Within PET-MAD-S 1.6 (machine-learned potential), the (11-20) surface plane of CIn2Te [R3m] (5.9 Å film) is found to have a specific surface energy of 0.67 J m⁻².
cubic perovskite CsCdF3 [Pm-3m] was studied in DFT-PBE, where its V/N equals 18.8 Å3/atom.
Within DFT-PBE, the (010) surface plane of niobium titanium oxide NbTiO4 [Cmmm] (3.4 Å film) is found to have a workfunction of 5.22 eV.
The (010) surface plane of zirconium titanium silicide ZrTiSi2 [Pmn2_1] (6.8 Å film) was studied in DFT-PBEsol (remark: doubtful: it includes the strain energy of another functional's geometry), where its specific surface energy equals 2.70 J m⁻².
A neutral vacant oxygen site (Va_{O}) in rutile germanium dioxide (24-atom cell, O-rich) was studied in RPBE (remark: doubtful: it includes the strain energy of another functional's geometry), where its formation energy equals 3.74 eV.
A two-dimensional crystal of GeO2Pb [Pc] (1 layer) was studied in DFT (LDA), where its electron affinity (EA) equals 2.55 eV.
Within PBE+D3(BJ), the (110) surface of cubic BAs [F-43m] (20.4 Å film) (remark: doubtful: it includes the strain energy of another functional's geometry) is found to have a specific surface energy of 1.93 J m⁻².
The (010) surface of Zn5S2SeTe2 [Imm2] (4.1 Å film) was studied in DFT-PBE, where its electron affinity (EA) equals 3.47 eV.
Within MACE-MPA-0 (machine-learned potential), intermetallic Al2FeCo3 [P-3m1] is found to have a V/N of 11.7 Å3/atom.
A substitutional indium atom (In_{Ge}) in diamond-cubic germanium (1 in 32) was studied in DFT-PBE (remark: doubtful: it includes the strain energy of another functional's geometry), where its ΔE_sub equals 0.68 eV.
Silicon on the indium site (Si_{In}) (site 3 of 3) in Bi2In5P3 [I-4m2] (20% Si) was studied in rVV10, where its near-Fermi-level density of states (DOS, window half-width ≈ 0.4 eV) equals 0.145 states/eV per atom.
A two-dimensional crystal of S4Se2W3 [Cm] (1 layer) was studied in rev-vdW-DF2 (remark: doubtful), where its electron affinity (EA) equals 3.64 eV.
Sc2InAlN4 [R-3m] was studied in DFT-PBEsol (remark: without LO-TO splitting), where its highest optical phonon frequency at Γ equals 673 cm-1.
Zinc on the lithium site (Zn_{Li}) in lithium bismuth chloride LiBiCl6 [R-3] (1 in 4) was studied in MS2 (remark: doubtful: it includes the strain energy of another functional's geometry), where its ΔE_sub equals 0.87 eV.
the tantalum tungsten molybdenum phosphide TaWMoP3 [Cm] was studied in PET-OMAD-S (machine-learned potential), where its K0 equals 218 GPa.
Within HSE06@PBE, the magnesium tin sulfide Mg2SnS3 [P-3m1] is found to have a computed energy band gap of 1.58 eV.
Within rev-vdW-DF2, Sb4Se3Te3 [C2/m] is found to have an average interlayer spacing of 9.823 Å.
Within PET-MAD-S 1.6 (machine-learned potential), Al2PSb [R3m] is found to have a ΔEf of -0.40 eV per atom.
The (100) surface of Hg2MgS2Se [I-4m2] (6.3 Å film) was studied in HSE03, where its IP equals 5.84 eV.
The (11-20) surface plane of cadmium zinc oxide CdZnO2 [P3m1] (10.1 Å film) was studied in HSE03, where its electron affinity (EA) equals 4.62 eV.
Within DFT-PBE, the (100) surface of FeTeS [Pmn21] (3.6 Å film) (remark: doubtful) is found to have a workfunction of 4.65 eV.
The (0001) surface plane of NiSi2 (nickel disilicide) [P-3m1] (10.6 Å film) was studied in DFT-PBE, where its near-Fermi-level density of states (DOS, window half-width ≈ 0.2 eV) equals 0.470 states/eV per atom.
Within DFT-r2SCAN, a neutral sulfur-on-phosphorus antisite defect (S_{P}) (site 2 of 2) in PS3Sn [Pc] (40-atom cell) is found to have a mean outward relaxation of the nearest neighbours around the defect of 0.168 Å and a maximum host-atom displacement of 0.481 Å.
Measurements on bulk LiGaS2 (Pna21) find a band gap of 4.15 eV. The (11-20) surface plane of LiGaS2 (lithium thiogallate) [R3m] (7.2 Å film) was studied in DFT-PBE, where its computed energy band gap equals 3.00 eV.
The (100) surface plane of tin silicide SnSi [Pmma] (10.5 Å film, hydrogen-capped) was studied in TPSS, where its IP equals 4.56 eV.
Sb substituting for Ge (site 1 of 4) in Ge4SSe3 [Pm] (6.25% Sb) was studied in rev-vdW-DF2, where its unit cell dimension a equals 4.354 Å, its length of lattice vector b equals 3.822 Å, its length of lattice vector c equals 10.97 Å and its average distance from the dopant site to its 3 nearest neighbors equals 2.675 Å.
Within DFT-PBEsol, a neutral vacant copper site (Va_{Cu}) in Li2CuO2 (lithium cuprate) [Immm] (25-atom cell) (remark: doubtful) is found to have a near-Fermi-level density of states (DOS, window half-width ≈ 0.4 eV) of 0.279 states/eV per atom.
A two-dimensional crystal of palladium tantalum niobium sulfide PdTaNbS6 was studied in DFT (LDA), where its near-Fermi-level density of states (DOS, window half-width ≈ 0.4 eV) equals 0.149 states/eV per atom.
Within DFT-r2SCAN, a neutral Al vacancy in ZnGaAlO4 [Imma] (28-atom cell) is found to have a net spin magnetization integrated over the cell of 3 Bohr magnetons and a largest local spin magnetic moment μ_spin of 0.412 Bohr magnetons.
A neutral antimony-on-ruthenium antisite defect (Sb_{Ru}) in marcasite-type ruthenium diantimonide [Pnnm] (under +0.8% of biaxial strain in the (001) plane, 24-atom cell, Ru-rich) was studied in DFT-PBE, where its formation energy equals 3.40 eV.
Within DFT-PBE, titanium on the tungsten site (Ti_{W}) in tungsten molybdenum nitride W2MoN3 [P-6m2] (1 in 8) is found to have a near-Fermi-level density of states (DOS, window half-width ≈ 0.4 eV) of 0.420 states/eV per atom.
A two-dimensional crystal of Mn2SeTe [P4mm] (2 layers) was studied in DFT (LDA), where its magnetic moment equals 0.71 Bohr magnetons per atom.